Formula	Case	Theory	Remark	Result
amorphous phase of Al3O3N	reaction Al-N + H2O → Al-OH + H-N of one molecule with one Al-N bond, one representative site: d(Al–N) = 1.82 Å, attacked Al neighbors 2 O + 2 N, leaving N neighbors 4 Al, ∠Al–N–Al = 106°, 115°, 127° from this bond	transition-state theory on r2SCAN+rVV10	not checked against measurements; a learned potential made the glass; other bonds change too; may be several orders of magnitude too high; the search is unsure in glasses with a metal; includes the molecule's move from another atom, where it may react more easily; the attacked bond doesn't fully break; no tunnelling or back reaction	log10 of the reaction rate constant k in s⁻¹ at 25 °C, starting from the molecular precursor state beside the bond -10.7
amorphous InGaZnO4 of low density (5.53 g/cm³)	O atom (bonded to 1 Ga and 3 Zn at 1.88 to 2.07 Å), defect-free, quenched sample 4	LAK on r2SCAN geometries	such values missed their lab check; a learned potential made the glass	¹⁷O quadrupolar coupling constant C_Q -2.47 MHz
reaction Ti(CH3CH(CH3)O)4(g) + 2 SiH4(g) → TiSi2(s) + 4 CH3C(CH3)O(g) + 6 H2(g)	-	ωB97M-V with measured sublimation enthalpies and rev-vdW-DF2's formation energy of the solid	this method missed its lab check	298 K reaction enthalpy 4.02 eV
adsorbate-free TiN(100) versus a-Si3N4 with coverages of 4.3 NH2 nm⁻² and 4.3 NH nm⁻²	initial uptake of bis(cyclopentadienyl)ruthenium after the inhibitor pyridine (100 Pa; a layer with a one-molecule gap in each cell wherever it stays), precursor partial pressure 10 Pa	transition-state theory on optB88-vdW//r2SCAN+rVV10 (no better than guessing on published processes)	r2SCAN+rVV10 missed its lab check on sticking probabilities; first steps on ideal surfaces, not a film's selectivity; one patch of a glass that a learned potential made; the limits are for a further step that takes 1 s or no time; the slab has a lower form; this approach missed its lab check on selectivity; uptake on TiN(100) is rough	lower limit of lg(r_TiN(100)/r_Si3N4) at 150 °C -9.6; lower limit of lg(r_TiN(100)/r_Si3N4) at 250 °C -10.0; lower limit of lg(r_TiN(100)/r_Si3N4) at 350 °C -8.9; upper limit of log10 of the uptake rate on TiN(100) over that on Si3N4 at 150 °C 0.8; upper limit of log10 of the uptake rate on TiN(100) over that on Si3N4 at 250 °C 0.8; upper limit of log10 of the uptake rate on TiN(100) over that on Si3N4 at 350 °C 0.8
gaseous BBr3(NHMe2)	-	PBE0-D3(BJ)	-	shortest B-Br distance, centre to ligand 1.992 Å; longest B-Br bond length, centre to ligand 2.003 Å; distance from the central B to the ligand N atom 1.615 Å; q(B) of the central atom, IAO -0.01 e; QTAIM charge on the central B 1.66 e
amorphous Al2O3 with 7.2 OH/nm²	reaction OH* + imidazole → N2C3H3* + H2O, 1.11 nm² supercell, gas pressure 10 Pa	transition-state theory on rev-vdW-DF2//r2SCAN+rVV10	this method missed its lab check on sticking probabilities; one patch of a glass that a learned potential made; other bonds change too; the slab has a lower form	activation energy for reaction out of the adsorbed state from the Arrhenius equation at 250 °C 1.44 eV; log10 k_fwd (k_fwd in s⁻¹, adsorbed reactant) at 250 °C -2.1; log10 of the rate constant of the reverse reaction in s⁻¹ at 250 °C 12.7; log10 of the reactive sticking coefficient at 250 °C -10.6
fifth transition state in the aqueous cleavage of the Si-N bond of Si(NH2)3-N(SiH3)2 (a cluster model of silicon nitride) by water (helped by NH3)	3 further explicit waters, etchant at 1 mol/L, associative path; at this point: Si-N breaks	ωB97M-V/SMD//B3LYP-D4	-	Wiberg bond order (WBO) of the silicon–nitrogen bond to the leaving group 0.23; IAO-derived charge of the silicon center 1.72 e; IAO atomic charge on the departing N atom -1.15 e
wurtzite gallium nitride	Li_Ga defect, charge 0, spin 1, about Cs symmetry, nucleus: Ga with 4 N at 1.91 to 1.96 Å, 3.84 Å from the atom with the most spin, mean of 2 alike	hybrid DFT (HSE06)	-	⁶⁹Ga quadrupolar coupling constant CQ -13.0 MHz; asymmetry parameter of the electric-field-gradient (EFG) tensor 0.03; Voronoi atomic spin population ρ 0.000 electrons; site-projected net spin of s character (PAW sphere) -0.001 electrons; integrated p spin density inside the atomic PAW sphere 0.001 electrons; integrated d spin density inside the atomic PAW sphere 0.001 electrons
Si0.5Ge0.5(100)-(2×1), with one H on each dimer atom	reaction Ge-H* + SiH3Me → Ge-SiH2Me* + H2 (SiH3Me = methylsilane), 1.22 nm² cell	ωB97M-V//r2SCAN+rVV10 with a CCSD(T) cluster correction	not checked against measurements; one random arrangement of the alloy	ΔE, separated reactants → adsorbed products -0.38 eV; ΔE_rxn (separated reactants → separated products) -0.34 eV; byproduct desorption energy, E_des 0.04 eV
amorphous In-Ga-Zn-O (In:Ga:Zn = 5:1:6)	O atom (bonded to 2 In and 2 Zn; 2.70 Å from the defect) at an O vacancy holding one H (charge +1; as H on metal; the missing O was bonded to 2 In and 2 Zn; nearest metals Zn at 1.9 Å, In at 2.0 Å, In at 2.2 Å, Zn at 2.4 Å and Zn at 3.0 Å)	DFT (r2SCAN)	not checked against measurements; a learned potential made the glass; without the cell's charged background, about 0.2 eV higher per unit of positive charge; with the core hole its sign may differ	O 1s binding energy shift without final-state effects, relative to the O average in the defect-free film 0.84 eV; ΔEB(O 1s, initial state) with respect to the same site in the defect-free cell 0.15 eV
a single In adatom on W(110)	unreacted with the surface	DFT-PBEsol	the same calculation in r2SCAN+rVV10 missed its lab check	−E_ads, relative to the free atom (positive for stable adsorption) 3.31 eV
amorphous SiO2 with 4.1 OH/nm²	(1-ethyl-1,4-cyclohexadiene)(ethylbenzene)ruthenium adsorbed on a full inhibitor layer of trimethoxy(propyl)silane (bound by Si(nPr)(OMe)3 + H* → SiC5H13O2* + CH4O; 2.8 per nm²), simulation cell cross-section 1.45 nm²	transition-state theory on HSE06-D3(BJ)//r2SCAN+rVV10	not checked against measurements; crowded by its periodic images; one patch of a glass that a learned potential made; the slab has a lower form; with estimated vibrations	log10 k_des (k_des in s⁻¹) for desorption of the intact molecule at 150 °C 12.4
F on O's site in amorphous In-Ga-Zn oxide (In:Ga:Zn = 3:1:1)	at an O site originally bonded to Ga at 1.85 Å, Ga at 1.95 Å, In at 2.16 Å	HISS	a learned potential made the glass; not checked against measurements; one site in one model	energy of reaction of ½F2 with the oxygen vacancy of charge 0 to give a filled site of charge +1 (Fermi level at the bottom of the conduction band, negative if energetically favourable) -5.78 eV; energy of reaction of ½F2 with the oxygen vacancy of charge +2 to give a filled site of charge +1 (Fermi level at the bottom of the conduction band, negative if energetically favourable) -3.74 eV
amorphous In-Ga-O with In:Ga = 1:1	In atom (neighbours O at 2.04, 2.05 and 2.11 Å; nearest metal Ga at 3.02 Å; 1.97 Å from the defect) at an O vacancy holding one H (charge 0; as H on metal; the missing O was bonded to 3 Ga; nearest metals Ga at 1.8 Å, In at 2.0 Å, Ga at 2.7 Å, Ga at 3.3 Å and Ga at 3.4 Å)	HSE06 on r2SCAN geometries	a learned potential made the glass; this form is never the stable one in HSE06	spin-up minus spin-down s-electron count in the atomic PAW sphere 0.032 electrons; p component of the local spin magnetization in the PAW sphere 0.059 electrons; d contribution to the atomic spin moment inside the PAW sphere 0.017 electrons
two-atom system of uncharged Te and Ba in free space	for the lowest-energy unrestricted determinant found	scalar-relativistic MP2	unlike r2SCAN's	net number of unpaired electrons at 0.6 Å 4; net number of unpaired electrons at 1.6 Å 0.00
the reaction cyclo[CCH2CH2CH(O)CHCH2CH2CH]* + O* → cyclo[CCH(O)CH2CH2CCHCH2CH2]* + OH* on Rh(211)	-	rev-vdW-DF2	this method missed its lab check	ETS − EIS, with the reactants adsorbed separately as the initial state 1.54 eV